Computed values

Sn4GeS5Se5 (Cm), sheet, 2 layers; HSE06+D3 (remark: doubtful); electron affinity χ 5.5 eV
ZnSi2O5 (Cmcm, No. 63), (001) facet, 4.9 Å slab; PBEsol; electron affinity χ 4.7 eV